Simulation summary

Task: estimate the r2SCAN result for CaCo2Ge2 (I4/mmm).
Answer: bulk modulus 85 GPa